Computed values

According to DFT-r2SCAN, Mo$_3$NbTiTa in P2/c (superlattice period 2 + 2) has a mean distance from Ta to its 14 nearest neighbours of 2.974 Å and a mean distance from Ti to its 14 nearest neighbours of 2.972 Å.